Simulation summary

monoclinic LuAcNa₂Te₄ [P2/m] by PBEsol → transverse elastic wave velocity in the polycrystal 1.688 km/s, Debye temperature (elastic) 174.5 K
Sc8LiMg3 [Cm] by SevenNet-l3i5 (machine-learned potential) → transverse elastic wave velocity in the polycrystal 2.758 km/s, Debye temperature (elastic) 320.0 K
orthorhombic ordered CaS₀.₂Se₀.₈ [Immm] by r²SCAN → transverse elastic wave velocity in the polycrystal 3.237 km/s, Debye temperature (elastic) 361.6 K
orthorhombic ordered Mg₀.₅Hg₀.₅Te [Pmn2₁] by LDA → transverse elastic wave velocity in the polycrystal 1.450 km/s, Debye temperature (elastic) 156.0 K
monoclinic Lu₃YO₈ [Cm] by PBEsol → transverse elastic wave velocity in the polycrystal 2.914 km/s, Debye temperature (elastic) 422.5 K
orthorhombic nickel monoboride (NiB) [Cmcm] by PBEsol → transverse elastic wave velocity in the polycrystal 3.992 km/s, Debye temperature (elastic) 669.6 K
trigonal Al₃As₂Sb [P3m1] by LDA → transverse elastic wave velocity in the polycrystal 3.019 km/s, Debye temperature (elastic) 345.3 K
tetragonal Sr₃BaCl₄Br₄ [I4mm] by PBEsol → transverse elastic wave velocity in the polycrystal 1.784 km/s, Debye temperature (elastic) 189.9 K